Formula, Symmetry, Case, Method, Remark, Result, experiment
MgRu6As2P2, Amm2, +2% biaxial strain in the (001) plane, PBE, -, density of states within about 0.4 eV of the Fermi energy 0.646 states/eV per atom; energy relative to the unstrained structure 10.65 meV atom⁻¹; direction-averaged in-plane stress σip (positive for tension) 5.896 GPa, -
WMoO₄, #113, -, PBE, -, density of states within about 0.4 eV of the Fermi energy 0.277 states/eV per atom, -
NaYPd₁₀, #191, "under uniaxial strain of +1.6% in the [0001] direction, other dimensions fixed", PBEsol, -, density of states within about 0.4 eV of the Fermi energy 0.838 states/eV per atom; energy relative to the unstrained structure 3.464 meV atom⁻¹; axial stress under uniaxial loading (tensile positive) 4.021 GPa, -
Fe, #139, +3.38% [110]/[001] shear strain, WC, -, density of states within about 0.4 eV of the Fermi energy 1.300 states/eV per atom; maximum spin magnetic moment on a single atom 1.538 μ_B, "unstrained Fe (γ, Fm-3m): ordered moment = 0.7 μB (for Fe, neutron diffraction)"
CrMn3O8, C2/m, -, optB88-vdW, -, density of states within about 0.4 eV of the Fermi energy 0.315 states/eV per atom; degree of spin polarisation around EF -36.37 %; maximum spin magnetic moment on a single atom 2.470 μ_B, -
WMo₂VSO₇, #8, -, LDA, doubtful, density of states within about 0.4 eV of the Fermi energy 0.198 states/eV per atom, -
Co₅SbO₁₂, #12, +1.5% [010]/[001] shear strain, PBE+D3(BJ), -, density of states within about 0.4 eV of the Fermi energy 0.619 states/eV per atom; degree of spin polarisation around EF -68.63 %; maximum spin magnetic moment on a single atom 0.679 μ_B; energy relative to the unstrained structure 0.099 meV atom⁻¹; shearing stress (τ) 0.191 GPa, -
ZrTiN₂, #12, -, PBEsol, -, density of states within about 0.4 eV of the Fermi energy 0.399 states/eV per atom, -
MgCo₆Ga₆, #191, -, r2SCAN, -, density of states within about 0.4 eV of the Fermi energy 0.677 states/eV per atom; degree of spin polarisation around EF -51.14 %; maximum spin magnetic moment on a single atom 1.496 μ_B, -
LiMg₂Cd₃O₈, #160, -, LAK, -, density of states within about 0.4 eV of the Fermi energy 0.795 states/eV per atom, -
W₄Mo₃N₇, #187, "14% unlike-species pairs, P6̄m2 ordering", revTPSS, -, density of states within about 0.4 eV of the Fermi energy 0.531 states/eV per atom, -
La₃In₄Ge, #140, -, PBE+D3(BJ), -, density of states within about 0.4 eV of the Fermi energy 0.579 states/eV per atom, -
La₄Ga₂N₅, #12, -, r²SCAN+D4, -, density of states within about 0.4 eV of the Fermi energy 0.094 states/eV per atom, -
cubic MgTi₂O₄, -, -, PBEsol, -, density of states within about 0.4 eV of the Fermi energy 0.563 states/eV per atom; degree of spin polarisation around EF 6.23 %; Voigt–Reuss–Hill shear modulus 57.16 GPa; E_Hill 155.4 GPa; C11 241.3 GPa; C12 155.5 GPa, -
Ru₂PtNiGe₄, #6, under uniaxial strain of -1% in the [100] direction, AM05, -, density of states within about 0.4 eV of the Fermi energy 0.445 states/eV per atom, -
V2HfMoO8, Cmmm, -, LDA, -, density of states within about 0.4 eV of the Fermi energy 0.558 states/eV per atom; degree of spin polarisation around EF 61.10 %; maximum spin magnetic moment on a single atom 1.285 μ_B, -
Sn₃Pb₃P₈, #174, external pressure of 1 GPa, PBEsol, -, density of states within about 0.4 eV of the Fermi energy 0.500 states/eV per atom, -
CsErSe₄, #125, under uniaxial strain of -0.8% in the [001] direction, PBEsol, not the ground state, density of states within about 0.4 eV of the Fermi energy 0.899 states/eV per atom; degree of spin polarisation around EF -78.79 %; maximum spin magnetic moment on a single atom 2.644 μ_B; energy relative to the unstrained structure 0.248 meV atom⁻¹; axial stress under uniaxial loading (tensile positive) -0.450 GPa, -
Mo₂Ta₂S₇Se, #156, -, r²SCAN+rVV10, -, density of states within about 0.4 eV of the Fermi energy 0.318 states/eV per atom, -
Ti₂TaNbO₈, #6, -, PBE, doubtful, density of states within about 0.4 eV of the Fermi energy 0.458 states/eV per atom, -
Ti4Co7Ge3Si3, R3m, "-3% biaxial strain in the (0001) plane, other dimensions held", PBEsol, "doubtful: the average over energy may be far from the value at the Fermi level itself, and can even change the other way", density of states within about 0.4 eV of the Fermi energy 0.714 states/eV per atom, -
Li₁₃Sn₅, #164, external pressure of 6 GPa, PBEsol, -, density of states within about 0.4 eV of the Fermi energy 0.169 states/eV per atom, -
PbC2SiO8, P3m1, -, PBE, doubtful, density of states within about 0.4 eV of the Fermi energy 0.544 states/eV per atom, -
Hf2ZrNbO8, Pmm2, +1% uniaxial strain along [100], PBE, doubtful, density of states within about 0.4 eV of the Fermi energy 0.257 states/eV per atom, -